crystal	case	theory	remark	result
molybdenum (211) surface, bare before adsorption, with 16.5 × 10¹⁴ Br atoms/cm² adsorbed	removal of one surface atom as MoBr2(g), cell area 0.97 nm²	RPBE//r2SCAN+rVV10	not checked against measurements; a rebuilt layer, which a real surface needn't reach; an upper bound	energy required for removal at the least strongly held site found, any ligands being taken from the surface 2.95 eV
diffusion of the pair of substitutional B and a vacancy on Si sites along the Σ5 (310)[001] symmetric tilt grain boundary in fluorite NiSi2	-	DFT-r2SCAN	not checked against measurements; a path might leave an antisite behind; a lower path may exist	migration barrier along [1-30] 1.83 eV
InGaZnO4 (amorphous, surface OH: 6.9 nm⁻²)	gain peak (mostly the O-H stretch of OH bonded to Ga and Si) in the infrared difference spectrum (after less before, reacting groups only, field normal to the surface, 20 cm-1 line width) of the step O-SiH2(NHtBu)* + H2O → O-SiH2(OH)* + tBuNH2 (earlier: SiH2(NHtBu)2 binds at O-H and loses NHtBu as tBuNH2), simulation cell of 1.2 nm²	r2SCAN+rVV10	such values missed their lab check in r2SCAN+rVV10; one small patch, and a learned potential made the glass; the product may have lower forms	harmonic vibrational wavenumber ν̃ 3686 cm-1
amorphous Al2O3 with 7.2×10¹⁴ F atoms/cm²	ligand transfer F* + NbCl5 → Cl* + NbFCl4, which hands Cl to a top Al atom (originally bonded to 2 O and 2 F), cell area 1.11 nm²	transition-state theory on ωB97M-V//r2SCAN+rVV10	r2SCAN+rVV10 missed its lab check on barriers; a higher saddle may lie on the way; one patch of a glass that a learned potential made; the products lie above the transition state; the surface is metastable, as it has a lower form	log10 k_ads→TS (s⁻¹) at 150 °C, adsorbed state as reactant 4.9; log10 k_ads→TS (s⁻¹) at 250 °C, adsorbed state as reactant 6.4; log10 k_ads→TS (s⁻¹) at 350 °C, adsorbed state as reactant 7.4
CH3OH* decomposition to CH3O* + H* over Rh(211) in the presence of coadsorbed ethylcyclopentadienyl (EtCp) at 1.7 nm⁻²	A = 1.78 nm²	harmonic transition-state theory on optB88-vdW//rev-vdW-DF2	the same calculation in rev-vdW-DF2 missed its lab check on clean surfaces' barriers	200 °C forward rate constant, log10(k/s⁻¹) 8.1; 300 °C forward rate constant, log10(k/s⁻¹) 8.9; 400 °C forward rate constant, log10(k/s⁻¹) 9.5; log10 of the site-normalized backward rate constant in s⁻¹ at unit coverages, 300 °C 4.4
Ru(EtCp)2 on bare Ta(110)	0.81 intact molecules per nm²	r2SCAN+rVV10	partly dissociated, with a bond stretched by over 18%; at best metastable, as a reacted form is lower in r2SCAN+rVV10	deformation energy of the surface 0.54 eV; deformation energy of the adsorbate 8.65 eV; E_int between the deformed adsorbate and surface -13.50 eV
bare iridium (111) substrate	band of the skeletal bend at C bonded to three C and Pt (mixed with the rock of CH2 bonded to C and Ir; the 3rd highest in wavenumber of 3 such; one mode per cell) at the reacting site after the step Pt(MeCp)Me3 → C9H15Pt* + H* (Pt(MeCp)Me3 dissociates at a C-H bond of the ring's methyl), simulation cell of 1.0 nm²	DFT-PBEsol	not checked against measurements; the product may have lower forms	per-cell infrared absorption intensity for light polarized normal to the surface 0.0 km/mol
c-Si	interstitial F adjacent to interstitial O (F_i–O_i), μ_tot(q = 0) = 1 μB, μ_tot(q = -1) = 0 μB, q = 0 in a metastable atomic configuration	DD-r2SCAN	one charge is never the lowest (negative U); from an extrapolated curve; such barriers missed their lab check, and real ones can be far lower	nonradiative electron capture barrier in the Marcus approximation, charge state 0 before capture 0.19 eV; height of the crossing point above the initial-state minimum in the configuration coordinate diagram, hole capture at q = -1 0.00 eV; Eb (Marcus), hole capture, q = -1 0.01 eV